Calculated properties

Formula; System; Method; Remark; Result
restructured bare (001) surface of monoclinic HfO2 following uptake of 2.8 HBr per nm²; in-plane supercell area: 1.05 nm2; r2SCAN+rVV10; -; "mean atoms-in-molecules (AIM) charge by Bader partitioning for added Br with Hf coordination number 2 -0.65 e; mean Br-Hf bond length for added bromine bonded to 2 Hf 2.785 Å"
a rearranged form of amorphous SiO2 with OH, after adsorbing 5.5 HF per nm²; 1.45 nm² cell; r2SCAN+rVV10; "a rebuilt layer, which a real surface needn't reach; one patch of a glass that a learned potential made"; "mean atoms-in-molecules (AIM) charge by Bader partitioning for added H with O coordination number 1 0.65 e; mean H-O bond length for added hydrogen bonded to 1 O 1.003 Å"
rearranged OH-terminated amorphous Al2O3 with 1.8 OH/nm² replaced by F; in-plane supercell area: 1.11 nm2; r2SCAN+rVV10; one patch of a glass that a learned potential made; "mean atoms-in-molecules (AIM) charge by Bader partitioning for added F with Al coordination number 1 -0.88 e; mean F-Al bond length for added fluorine bonded to 1 Al 1.680 Å"
AlN(10-10), with one OH on each top Al and one H on each top N, after adsorbing 2.2 HCl per nm²; in-plane supercell area: 0.93 nm2; r2SCAN+rVV10; "a rebuilt layer, which a real surface needn't reach; the starting surface has a lower form"; "mean atoms-in-molecules (AIM) charge by Bader partitioning for added H with N coordination number 1 0.43 e; mean H-N bond length for added hydrogen bonded to 1 N 1.030 Å"
originally bare TiN(100) in which 5.6 N per nm² were replaced by 3 F apiece; in-plane supercell area: 0.71 nm2; r2SCAN+rVV10; a rebuilt layer, which a real surface needn't reach; "mean atoms-in-molecules (AIM) charge by Bader partitioning for added F with Ti coordination number 3 -0.79 e; mean F-Ti bond length for added fluorine bonded to 3 Ti 2.147 Å"
initially bare Ir(111), after adsorbing 3.9 F per nm²; 0.76 nm² cell; r2SCAN+rVV10; -; "mean atoms-in-molecules (AIM) charge by Bader partitioning for added F with Ir coordination number 1 -0.55 e; mean F-Ir bond length for added fluorine bonded to 1 Ir 1.918 Å"
initially clean wurtzite ZnO(10-10) surface after adsorption of 3.0 HBr molecules per nm²; in-plane supercell area: 1.34 nm2; r2SCAN+rVV10; -; "mean atoms-in-molecules (AIM) charge by Bader partitioning for added Br with Zn coordination number 2 -0.57 e; mean Br-Zn bond length for added bromine bonded to 2 Zn 2.518 Å"